Compound; Space group; Method; Result
monoclinic Na3BN2; P2_1/c, No. 14; r²SCAN; "rms displacement at 298 K (Na, a) 0.119 Å; rms displacement at 298 K (Na, b) 0.125 Å; rms displacement at 298 K (Na, c) 0.115 Å; rms displacement at 298 K (B, a) 0.095 Å; rms displacement at 298 K (B, b) 0.095 Å; rms displacement at 298 K (B, c) 0.093 Å"
zirconium sulfocarbide MAX phase; -; r²SCAN; "rms displacement at 298 K (Zr, c) 0.051 Å; rms displacement at 298 K (Zr, perpendicular to c) 0.056 Å; rms displacement at 298 K (C, c) 0.068 Å; rms displacement at 298 K (C, perpendicular to c) 0.063 Å; rms displacement at 298 K (S, c) 0.060 Å; rms displacement at 298 K (S, perpendicular to c) 0.064 Å"
trigonal CdNa2TeS; P3m1, No. 156; r2SCAN+rVV10; "rms displacement at 298 K (Na, c) 0.163 Å; rms displacement at 298 K (Na, perpendicular to c) 0.151 Å; rms displacement at 298 K (Cd, c) 0.133 Å; rms displacement at 298 K (Cd, perpendicular to c) 0.132 Å; rms displacement at 298 K (Te, c) 0.123 Å; rms displacement at 298 K (Te, perpendicular to c) 0.121 Å"
Ba3GeO; Pnma; r2SCAN+rVV10; "rms displacement at 298 K (Ba, a) 0.130 Å; rms displacement at 298 K (Ba, b) 0.124 Å; rms displacement at 298 K (Ba, c) 0.125 Å; rms displacement at 298 K (Ge, a) 0.130 Å; rms displacement at 298 K (Ge, b) 0.126 Å; rms displacement at 298 K (Ge, c) 0.124 Å"